Computed values

When C₁₁H₁₄OS in P-1 is calculated with r2SCAN+rVV10, the Vzz(O) is -18.0 ×10²¹ V/m², the asymmetry parameter η of the O EFG tensor is 0.32, the magnitude of the O quadrupole coupling constant is 11.2 MHz, the highest pure quadrupole resonance frequency of oxygen is 3.29 MHz, the Vzz(S) is -22.3 ×10²¹ V/m² and the asymmetry parameter η of the S EFG tensor is 0.79.
When Ti5PdZn2 in I4/mmm is calculated with r2SCAN meta-GGA, the Vzz(Pd) is -3.87 ×10²¹ V/m², the asymmetry parameter η of the Pd EFG tensor is 0.00, the magnitude of the Pd quadrupole coupling constant is 61.8 MHz, the highest pure quadrupole resonance frequency of palladium is 18.6 MHz, the Vzz(Zn) is -4.93 ×10²¹ V/m² and the asymmetry parameter η of the Zn EFG tensor is 0.00.
We ran r2SCAN meta-GGA on CaY2Au4Al in R-3m and found that its Vzz(Ca) is -1.83 ×10²¹ V/m², its asymmetry parameter η of the Ca EFG tensor is 0.00, its magnitude of the Ca quadrupole coupling constant is 1.81 MHz, its highest pure quadrupole resonance frequency of calcium is 0.387 MHz, its Vzz(Y) is 4.71 ×10²¹ V/m² and its asymmetry parameter η of the Y EFG tensor is 0.00.
We ran r2SCAN meta-GGA on orthorhombic Y₂Mo₃O₁₂ in Pbcn and found that its Vzz(Y) is 1.81 ×10²¹ V/m² and its asymmetry parameter η of the Y EFG tensor is 0.32.
When Li2GeTeO6 in R3 is calculated with r2SCAN meta-GGA, the Vzz(Ge) is 2.00 ×10²¹ V/m², the asymmetry parameter η of the Ge EFG tensor is 0.00, the magnitude of the Ge quadrupole coupling constant is 9.49 MHz, the highest pure quadrupole resonance frequency of germanium is 1.58 MHz, the Vzz(Te) is 3.36 ×10²¹ V/m² and the asymmetry parameter η of the Te EFG tensor is 0.00.
We ran r2SCAN meta-GGA on LaRhZnIn3 in Pmma and found that its Vzz(Zn) is -10.2 ×10²¹ V/m², its asymmetry parameter η of the Zn EFG tensor is 0.01, its magnitude of the Zn quadrupole coupling constant is 30.2 MHz and its highest pure quadrupole resonance frequency of zinc is 9.06 MHz.
When Ag₃CuS₂ in I4₁/a is calculated with r2SCAN meta-GGA, the Vzz(Cu) is -7.99 ×10²¹ V/m², the asymmetry parameter η of the Cu EFG tensor is 0.13, the magnitude of the Cu quadrupole coupling constant is 42.5 MHz, the highest pure quadrupole resonance frequency of copper is 21.3 MHz, the Vzz(S) is 3.43 ×10²¹ V/m² and the asymmetry parameter η of the S EFG tensor is 0.93.
We ran r2SCAN meta-GGA on Ba2Rh3AgSn4 in P-4m2 and found that its Vzz(Ba) is 2.61 ×10²¹ V/m², its asymmetry parameter η of the Ba EFG tensor is 0.20, its magnitude of the Ba quadrupole coupling constant is 14.9 MHz, its highest pure quadrupole resonance frequency of barium is 7.50 MHz, its Vzz(Ag) is 6.41 ×10²¹ V/m² and its asymmetry parameter η of the Ag EFG tensor is 0.00.